formula & symmetry & system & theory & minimum lithium–carbon separation r$_{min}$ [Å] & Li–C distance (2nd to 4th nearest C atoms) [Å] \\
\hline
C & Fd-3m & Li on C's site, neutral, 3 unpaired electrons & r2SCAN & 1.73 & 1.78 \\